* diamond cubic Si (space group Fd-3m), Te on Si's site next to interstitial O, charge 0, Cs symmetry: HSE06 at r²SCAN's lattice average O–Si bond length (2 bonds of the defect O, 64-site supercell, single k-point) 1.615 angstrom